We ran DFT (r2SCAN) on V2BeO6 (#15) and found that its energy separation ΔE to the next valence band is 0.00 eV.
We ran r2SCAN+rVV10 on C15H17BrN2O4 (#4) and found that its energy separation ΔE to the next valence band is 0.00 eV.
When ScTl2SbTe4 (#10) is calculated with r2SCAN+rVV10, the energy separation ΔE to the next valence band is 1.10 eV.
We ran DFT (r2SCAN) on Ra2InO3Cl (P4/nmm) and found that its energy separation ΔE to the next valence band is 0.00 eV.
When Mo2NdRbO8 (#60) is calculated with DFT (r2SCAN), the energy separation ΔE to the next valence band is 0.00 eV.
We ran DFT (r2SCAN) on La2ZnZrO6 (R-3) and found that its energy separation ΔE to the next valence band is 0.05 eV.
We ran r2SCAN+rVV10 on BiTm2Rb3Te6 (#12) and found that its energy separation ΔE to the next valence band is 0.00 eV.
We ran r2SCAN+rVV10 on C6H10O (#19) and found that its energy separation ΔE to the next valence band is 0.00 eV.
We ran r2SCAN+rVV10 on Zn2PI (#122) and found that its energy separation ΔE to the next valence band is 0.00 eV.
We ran r2SCAN+rVV10 on TaCuK2S4 (#70) and found that its energy separation ΔE to the next valence band is 0.00 eV.
We ran r2SCAN+rVV10 on ThCeCa2As4 (#10) and found that its energy separation ΔE to the next valence band is 0.00 eV.
We ran r2SCAN+rVV10 on Y3SBr7 (#156) and found that its energy separation ΔE to the next valence band is 0.14 eV.
We ran DFT (r2SCAN) on RbSb(AsO4)2 (P-3) and found that its energy separation ΔE to the next valence band is 0.00 eV.
When Ta2InBiO8 (#2) is calculated with DFT (r2SCAN), the energy separation ΔE to the next valence band is 0.06 eV.
We ran DFT (r2SCAN) on double perovskite NbLa2LiO6 and found that its energy separation ΔE to the next valence band is 0.00 eV.
We ran DFT (r2SCAN) on Sc2O2Te (#139) and found that its energy separation ΔE to the next valence band is 1.99 eV.
When Ba4RbP3O (#140) is calculated with r2SCAN+rVV10, the energy separation ΔE to the next valence band is 0.00 eV.
We ran DFT (r2SCAN) on In5S5Br (#31) and found that its energy separation ΔE to the next valence band is 0.32 eV.
We ran DFT (r2SCAN) on Na3AlS3O12 (#148) and found that its energy separation ΔE to the next valence band is 0.00 eV.
We ran DFT (r2SCAN) on ScZn2SbO6 (#146) and found that its energy separation ΔE to the next valence band is 0.00 eV.
When RaSb2F12 (#5) is calculated with r2SCAN+rVV10, the energy separation ΔE to the next valence band is 0.03 eV.
When Pr2GeI2 (#164) is calculated with r2SCAN+rVV10, the energy separation ΔE to the next valence band is 0.00 eV.
We ran r2SCAN+rVV10 on C12H13BN8 (#4) and found that its energy separation ΔE to the next valence band is 0.00 eV.
When ZnCa2BaSe4 (#63) is calculated with r2SCAN+rVV10, the energy separation ΔE to the next valence band is 0.01 eV.
We ran DFT (r2SCAN) on RbEr2Cu3S5 (Cmcm) and found that its energy separation ΔE to the next valence band is 0.00 eV.
When TaFrB2O6 (#31) is calculated with DFT (r2SCAN), the energy separation ΔE to the next valence band is 0.00 eV.
We ran DFT (r2SCAN) on Ca2AuN (R-3m) and found that its energy separation ΔE to the next valence band is 0.00 eV.
We ran DFT (r2SCAN) on RuMg2Na2H8 (#55) and found that its energy separation ΔE to the next valence band is 0.00 eV.
When IrCoSb6 (#12) is calculated with DFT (r2SCAN), the energy separation ΔE to the next valence band is 0.88 eV.
When Sc4CuYS8 (#160) is calculated with DFT (r2SCAN), the energy separation ΔE to the next valence band is 0.00 eV.
When KP5 (#26) is calculated with r2SCAN+rVV10, the energy separation ΔE to the next valence band is 0.00 eV.
We ran r2SCAN+rVV10 on CeTe4Br6 (C2/m) and found that its energy separation ΔE to the next valence band is 0.08 eV.